Computed values

GeH2Me(NMe2), 100 °C by B3LYP-D3(BJ) -> energy of the transition state on the oxide 0.00 eV, ΔE<sub>r</sub> on the oxide surface -0.49 eV
boron compound B(CC(F)(F)F)Cl<sub>2</sub> at 100°C by PySCF (B3LYP, small basis) -> energy of the transition state on the oxide 0.36 eV, ΔE<sub>r</sub> on the oxide surface -0.54 eV, log10 of the selectivity ratio in favor of oxide -4.63
SiH2(NMe2)2, 100 °C by PySCF (B3LYP, small basis) -> energy of the transition state on the oxide 0.39 eV, ΔE<sub>r</sub> on the oxide surface -0.64 eV, log10 of the exposure required for full coverage of the hole, in Pa·s 8.32, decimal logarithm of the fractional coverage on the more slowly coated surface -8.79
BCl3, 120 °C by B3LYP-D3(BJ) -> energy of the transition state on the oxide 0.34 eV, ΔE<sub>r</sub> on the oxide surface -0.72 eV